First-principles data

formula & space group & system & method & conduction band minimum below the vacuum level [eV] \\
\hline
K2TeBr4I2 & C2/m & (001) surface plane, 6.4 Å film & vdW-DF-cx & 3.92 \\